Calculated properties

NiTi2P3O12 in R-3c by r2SCAN+U => density 3.35 g/cm³, energy above competing phases 28 meV/atom
SrTi5O11 in P21/c by r2SCANh => formation energy -3.39 eV per atom
V13Re2 in P-1 by DFT (r2SCAN) => formation energy -0.17 eV per atom
Ga3CuAs2Te2 in C2 by r2SCAN+rVV10 => density 5.68 g/cm³, energy above competing phases 41 meV/atom, cohesive energy 3.37 eV/atom